Simulation summary

Within r²SCAN+rVV10, ordered In₀.₅Al₀.₅TeI₀.₅Cl₀.₅ [P3m1] is found to have a computed E_g of 1.75 eV. Within r²SCAN+rVV10, W₅Mo [Cmmm] is found to have a formation energy with respect to competing phases of 9 meV atom⁻¹ and a total DOS at the Fermi energy of 0.41 per eV per atom. Within DFT-r2SCAN, TlSr₂LaO₄ [P4/mmm] is found to have a formation energy of -2.51 eV per atom. V2O5 [P4/n] was studied in r²SCAN+U, where its theoretical density equals 3.41 g/cm3. Measurements on V2O5 (rhombic, Pmmn) find a density of 3.357 g/cm³ (291 K). Within DFT-PBEsol, La₂AlI₃ [P3̄m1] is found to have a theoretical density of 5.19 g/cm3, a formation energy with respect to competing phases of 34 meV atom⁻¹ and a total DOS at the Fermi energy of 0.37 per eV per atom. Within r²SCAN with independent particles and HSE06's gap, where absorption reaches 1 per μm, Cs3Ti2O2Br7 [Cmcm] is found to have a photon energy at which the absorption coefficient reaches 1 μm⁻¹ of 3.41 eV. Within r²SCAN, with a core hole, RbBiO₃ [Pm3̄m] (element: O) is found to have an average O 1s binding energy (core-hole method) of 526.90 eV and a range of O 1s core-level binding energies across sites of 0.00 eV. Within r²SCAN+rVV10, Tl₃TaS₂ [R3m] is found to have a net magnetization of 0.00 μB/atom. Within r²SCAN+rVV10, the (11-20) surface of WMo2Se2S4 [P3m1] is found to have a surface energy per unit area of 2.01 J/m². Within r²SCAN+rVV10, the (010) surface of AlSb [Pbam] is found to have a valence band maximum below the vacuum level of 5.14 eV. As measured, AlSb (F-43m) has an ionisation energy of 5.2 eV. Within DFT-r2SCAN, Cs₄TiSiAs₄ [I222] is found to have a modulus of elasticity in shear of 6 GPa and a Young's modulus of 17 GPa. Within DFT-r2SCAN, Hf3BSe2 [P63/mmc] is found to have a r2SCAN square-wire resistivity ρ (w = 8 nm, T = 300 K) of 27.6 μΩ-cm. KCa2ScO4 [Cmmm] (temperature: 300, grain: 20) was studied in Boltzmann equation in PET-MAD, on a structure that the potential relaxed and DFT didn't, where its proportion of lattice thermal conductivity due to interband phonon tunnelling at 300 K (Boltzmann transport, machine-learned interatomic potential) equals 5.68 %, its 4ph share of the total scattering rate of heat-carrying phonons at 300 K (phonon BTE with an ML potential) equals 6.1 %, its MLIP-BTE mean free path Λ_50 at 50% thermal conductivity accumulation at 300 K equals 18.7 nm, its κ_lat (a axis, 300 K, MLIP-BTE) equals 7.68 W m⁻¹ K⁻¹, its bb component of the lattice thermal conductivity tensor at 300 K (BTE with MLIP force constants) equals 7.92 W m⁻¹ K⁻¹ and its lattice thermal conductivity κ_L in the c direction at 300 K from the phonon BTE with a machine learning interatomic potential equals 9.83 W m⁻¹ K⁻¹. Within Boltzmann equation in r²SCAN+rVV10, KAl₃SnP₄ [P3m1] (temperature: 300) is found to have a mean κ_lat at T = 300 K obtained by solving the phonon Boltzmann equation with r2SCAN force constants of 10.98 W m⁻¹ K⁻¹, a lowest directional κ_L at 300 K (r2SCAN+vdW) of 2.60 W m⁻¹ K⁻¹, a r2SCAN+rVV10 anisotropy ratio (max/min) of the lattice thermal conductivity at 300 K of 5.8, an average frequency-normalised phonon broadening at 300 K from r2SCAN including dispersion interactions of 0.6 % and a coherence fraction κ_C/(κ_P + κ_C) at 300 K from r2SCAN BTE calculations of 0.81 %. HgZn4Te5 [P21] was studied in DFT-HSE06, where its computed E_g equals 1.80 eV. Within DFT-r2SCAN, Cu2GaO4 [R-3m] is found to have a bulk modulus K of 191 GPa. Within DFT-r2SCAN, Na₁₂Si₃N₈ [C2] is found to have a net magnetization of 0.00 μB/atom. The (100) face of ordered SiTe₀.₅S₁.₅ [P2₁] was studied in r²SCAN+rVV10, where its valence band maximum below the vacuum level equals 5.97 eV. TaCOF₇ [Cm] was studied in BSE on r²SCAN, where its carbon K-edge XANES linear dichroic signal equals 29.40 Mb and its energy of the first C K-edge peak below the conduction band minimum (BSE) equals 8.2 eV. Within DFT-r2SCAN, Ca₁₁Bi₂O₁₁ [C2/m] is found to have a width of the transparency window above the lowest plasmon of 2.26 eV, an energy width of the hyperbolic regime of 2.06 eV, a C* of 58, a lightness L* of 76, a CIE a* of 1 and a CIELAB b* of 58. ThRhPd₂ [P4/mmm] was studied in r²SCAN+rVV10, where its V/N equals 17.8 A^3/atom. The (010) face of Ag₄AsPSe₆ [Cm] was studied in DFT-r2SCAN, where its surface energy per unit area equals 0.15 J/m². The (111̄) face of ScNbO₄ [P2₁] was studied in DFT-r2SCAN, where its surface energy per unit area equals 1.03 J/m². Within r²SCANh, Na₂InIrS₄ [R3̄m] is found to have a computed E_g of 2.15 eV.